diamond cubic Si [Fd-3m], substitutional arsenic dopant next to a fluorine interstitial, lowest formation energy configuration for each q
functional: hybrid DFT (HSE06)
remark: the pair may not be bound
minimum eigenvalue of the elastic dipole tensor P(q = +2), electron chemical potential at the VBM (positive for a defect that expands the host): 5.6 eV
intermediate principal value of the elastic dipole tensor (positive = expansive) for charge state +2, Fermi level at the VBM: 5.8 eV
largest principal elastic dipole component, q = +2, Fermi level referenced to and set at the VBM (positive sign for lattice dilation): 17.9 eV

alpha-quartz GeO2 [P3121], interstitial H, in the lowest form on its migration path
functional: hybrid DFT (HSE06)
remark: a rival form or path lies close; not checked against measurements
minimum eigenvalue of the elastic dipole tensor P(q = +1), electron chemical potential at the VBM (positive for a defect that expands the host): -2.0 eV
intermediate principal value of the elastic dipole tensor (positive = expansive) for charge state +1, Fermi level at the VBM: 0.2 eV
largest principal elastic dipole component, q = +1, Fermi level referenced to and set at the VBM (positive sign for lattice dilation): 1.7 eV

cassiterite (SnO2), copper substituting for tin, lowest formation energy configuration for each q
functional: DFT (r2SCAN)
remark: the spin is unsure; the supercell may bias an open shell's anisotropy; not checked against measurements
lowest eigenvalue of the elastic dipole tensor in charge state 0 (positive for lattice expansion): -8.1 eV
intermediate eigenvalue of the elastic dipole tensor in charge state 0 (positive for lattice expansion): -5.6 eV
P1 in the 0 charge state (elastic dipole principal values ordered P1 ≥ P2 ≥ P3, positive for dilatation of the crystal): -5.0 eV

m-HfO2, magnesium substituting for hafnium next to a copper interstitial, lowest formation energy configuration for each q
functional: hybrid DFT (HSE06)
remark: the supercell may bias an open shell's anisotropy; not checked against measurements
lowest eigenvalue of the elastic dipole tensor in charge state 0 (positive for lattice expansion): 0.6 eV
intermediate eigenvalue of the elastic dipole tensor in charge state 0 (positive for lattice expansion): 3.9 eV
P1 in the 0 charge state (elastic dipole principal values ordered P1 ≥ P2 ≥ P3, positive for dilatation of the crystal): 9.7 eV

alpha-Al2O3, palladium interstitial, most stable configuration on the diffusion path
functional: DFT (r2SCAN)
remark: not checked against measurements
lowest eigenvalue of the elastic dipole tensor in charge state 0 (positive for lattice expansion): 24.6 eV
intermediate eigenvalue of the elastic dipole tensor in charge state 0 (positive for lattice expansion): 30.3 eV
P1 in the 0 charge state (elastic dipole principal values ordered P1 ≥ P2 ≥ P3, positive for dilatation of the crystal): 35.3 eV

4H-SiC, oxygen substituting for carbon next to a hydrogen interstitial, lowest formation energy configuration for each q
functional: DD-r²SCAN
remark: not checked against measurements
minimum eigenvalue of the elastic dipole tensor P(q = -1), electron chemical potential at the VBM (positive for a defect that expands the host): -7.3 eV
intermediate principal value of the elastic dipole tensor (positive = expansive) for charge state -1, Fermi level at the VBM: 5.2 eV
largest principal elastic dipole component, q = -1, Fermi level referenced to and set at the VBM (positive sign for lattice dilation): 24.3 eV

monoclinic ZrO2, carbon interstitial, most stable configuration on the diffusion path
functional: DFT (PBEsol)
remark: a rival form or path lies close; not checked against measurements
minimum eigenvalue of the elastic dipole tensor P(q = +4), electron chemical potential at the VBM (positive for a defect that expands the host): 9.7 eV
intermediate principal value of the elastic dipole tensor (positive = expansive) for charge state +4, Fermi level at the VBM: 12.5 eV
largest principal elastic dipole component, q = +4, Fermi level referenced to and set at the VBM (positive sign for lattice dilation): 22.1 eV

wurtzite AlN, yttrium substituting for aluminum next to an aluminum vacancy, lowest formation energy configuration for each q
functional: hybrid DFT (HSE06)
remark: not checked against measurements
minimum eigenvalue of the elastic dipole tensor P(q = -1), electron chemical potential at the VBM (positive for a defect that expands the host): 1.8 eV
intermediate principal value of the elastic dipole tensor (positive = expansive) for charge state -1, Fermi level at the VBM: 27.9 eV
largest principal elastic dipole component, q = -1, Fermi level referenced to and set at the VBM (positive sign for lattice dilation): 31.8 eV

monoclinic Ga2O3, arsenic substituting for oxygen, lowest formation energy configuration for each q
functional: hybrid DFT (HSE06)
remark: not checked against measurements
minimum eigenvalue of the elastic dipole tensor P(q = +1), electron chemical potential at the VBM (positive for a defect that expands the host): 9.8 eV
intermediate principal value of the elastic dipole tensor (positive = expansive) for charge state +1, Fermi level at the VBM: 23.2 eV
largest principal elastic dipole component, q = +1, Fermi level referenced to and set at the VBM (positive sign for lattice dilation): 26.0 eV

InGaZnO4 [P2/m], indium antisite on the zinc site, cation-ordered phase, lowest-total-energy configuration at each defect charge
functional: DFT (r2SCAN)
remark: not checked against measurements
minimum eigenvalue of the elastic dipole tensor P(q = +1), electron chemical potential at the VBM (positive for a defect that expands the host): 6.5 eV
intermediate principal value of the elastic dipole tensor (positive = expansive) for charge state +1, Fermi level at the VBM: 8.7 eV
largest principal elastic dipole component, q = +1, Fermi level referenced to and set at the VBM (positive sign for lattice dilation): 12.7 eV

wurtzite GaN, molybdenum substituting for gallium, lowest formation energy configuration for each q
functional: DFT (r2SCAN)
remark: not checked against measurements
minimum eigenvalue of the elastic dipole tensor P(q = +3), electron chemical potential at the VBM (positive for a defect that expands the host): 2.8 eV
intermediate principal value of the elastic dipole tensor (positive = expansive) for charge state +3, Fermi level at the VBM: 14.3 eV
largest principal elastic dipole component, q = +3, Fermi level referenced to and set at the VBM (positive sign for lattice dilation): 14.3 eV

alpha-quartz SiO2 [P3221], F on O's site next to a vacancy of Si, in its lowest form at each charge
functional: DFT (r2SCAN)
remark: not checked against measurements
minimum eigenvalue of the elastic dipole tensor P(q = +1), electron chemical potential at the VBM (positive for a defect that expands the host): -10.9 eV
intermediate principal value of the elastic dipole tensor (positive = expansive) for charge state +1, Fermi level at the VBM: 1.7 eV
largest principal elastic dipole component, q = +1, Fermi level referenced to and set at the VBM (positive sign for lattice dilation): 5.8 eV

bixbyite In2O3, manganese substituting for indium, lowest formation energy configuration for each q
functional: DD-r²SCAN
remark: the supercell may bias an open shell's anisotropy; not checked against measurements
minimum eigenvalue of the elastic dipole tensor P(q = +1), electron chemical potential at the VBM (positive for a defect that expands the host): -13.3 eV
intermediate principal value of the elastic dipole tensor (positive = expansive) for charge state +1, Fermi level at the VBM: -13.3 eV
largest principal elastic dipole component, q = +1, Fermi level referenced to and set at the VBM (positive sign for lattice dilation): -9.7 eV

HfZrO4 [Pc], cobalt substituting for hafnium, ordered alloy, ground-state structure in each charge state
functional: DD-r²SCAN
remark: the supercell may bias an open shell's anisotropy; not checked against measurements
minimum eigenvalue of the elastic dipole tensor P(q = -1), electron chemical potential at the VBM (positive for a defect that expands the host): -4.7 eV
intermediate principal value of the elastic dipole tensor (positive = expansive) for charge state -1, Fermi level at the VBM: -2.7 eV
largest principal elastic dipole component, q = -1, Fermi level referenced to and set at the VBM (positive sign for lattice dilation): 3.2 eV

β-Si3N4 [P63/m], interstitial Ag, in the lowest form on its migration path
functional: DFT (r2SCAN)
remark: not checked against measurements
minimum eigenvalue of the elastic dipole tensor P(q = +1), electron chemical potential at the VBM (positive for a defect that expands the host): 1.7 eV
intermediate principal value of the elastic dipole tensor (positive = expansive) for charge state +1, Fermi level at the VBM: 8.8 eV
largest principal elastic dipole component, q = +1, Fermi level referenced to and set at the VBM (positive sign for lattice dilation): 8.8 eV

B1 MgO, fluorine substituting for oxygen next to nitrogen substituting for oxygen, lowest formation energy configuration for each q
functional: hybrid DFT (HSE06)
remark: the pair may not be bound; the supercell may bias an open shell's anisotropy; not checked against measurements
minimum eigenvalue of the elastic dipole tensor P(q = +2), electron chemical potential at the VBM (positive for a defect that expands the host): 5.2 eV
intermediate principal value of the elastic dipole tensor (positive = expansive) for charge state +2, Fermi level at the VBM: 9.0 eV
largest principal elastic dipole component, q = +2, Fermi level referenced to and set at the VBM (positive sign for lattice dilation): 10.2 eV

rhombohedral LaAlO3 [R-3c], vacancy of La next to a vacancy of O, in its lowest form at each charge
functional: DFT (r2SCAN)
remark: rough, as the host's stress is far from linear; not checked against measurements
minimum eigenvalue of the elastic dipole tensor P(q = -1), electron chemical potential at the VBM (positive for a defect that expands the host): -7.1 eV
intermediate principal value of the elastic dipole tensor (positive = expansive) for charge state -1, Fermi level at the VBM: -0.3 eV
largest principal elastic dipole component, q = -1, Fermi level referenced to and set at the VBM (positive sign for lattice dilation): 2.9 eV

hexagonal La2O3 [P-3m1], scandium substituting for lanthanum, lowest formation energy configuration for each q
functional: DD-r²SCAN
remark: the supercell may bias an open shell's anisotropy; not checked against measurements
minimum eigenvalue of the elastic dipole tensor P(q = +1), electron chemical potential at the VBM (positive for a defect that expands the host): -5.5 eV
intermediate principal value of the elastic dipole tensor (positive = expansive) for charge state +1, Fermi level at the VBM: -5.2 eV
largest principal elastic dipole component, q = +1, Fermi level referenced to and set at the VBM (positive sign for lattice dilation): 0.0 eV

sinoite (Si2N2O), aluminum substituting for silicon, lowest formation energy configuration for each q
functional: DD-r²SCAN
remark: the supercell may bias an open shell's anisotropy; not checked against measurements
minimum eigenvalue of the elastic dipole tensor P(q = +1), electron chemical potential at the VBM (positive for a defect that expands the host): 2.3 eV
intermediate principal value of the elastic dipole tensor (positive = expansive) for charge state +1, Fermi level at the VBM: 3.3 eV
largest principal elastic dipole component, q = +1, Fermi level referenced to and set at the VBM (positive sign for lattice dilation): 7.4 eV